Computed values

Ga4AlN2As3 (space group #160), at 5 GPa / r2SCAN+rVV10 / electronic DOS in a window of about ±0.2 eV centered on the Fermi energy 0.058 states/eV per atom
MnFeCd (space group #62), on the lattice of MnFeGa / PBEsol+DMFT / largest long-lived d-shell local moment in the paramagnetic state 2.313 μ_B / maximum instantaneous local moment of a d shell 2.854 μ_B
Rb2SnPo2 (space group #72) / DFT-HSE06 / calculated band gap 1.25 eV
C2H12F6N6Ti (space group C2/m), +2.4% biaxial strain in the (001) plane / HSE06+D3 / calculated E_g (direct) 4.712 eV / E_strain 2.008 meV atom⁻¹ / mean in-plane normal stress in the tension-positive convention 1.522 GPa
InGaTe2 (space group #140) / DFT-r2SCAN / calculated band gap 0.00 eV
SrPbCr2O8 (space group I-4m2) / DFT-r2SCAN / compression modulus 67 GPa
NbNi2Al3 (space group P4/mmm) / AM05 / volume 13.3 Å3/atom
Pb2ZrSnO6 (space group Pm) / DFT-PBEsol / enthalpy of formation -2.03 eV per atom
BaPbMnO4 (space group #42), on the lattice of BaCaMnO4 / DFT-PBEsol (remark: doubtful: it relaxed to a cell whose proportions differ from the given one's by over 8%) / effective mass of electrons 0.42 m0
C22H18N4O6S2 (space group P21/c) / r2SCAN+D3(BJ)-ATM / hole effective mass (harmonic mean over directions) 4.310 m0
Ca3LuNP2 (space group #71) / MACE-MPA-0 (machine-learned potential) / enthalpy of formation -1.24 eV per atom
Ca2PbCl6 (space group #162) / PET-OMat-S+D3(BJ) (machine-learned potential) / elastic tensor component C44 5.59 GPa / Poisson's ratio (Hill) 0.280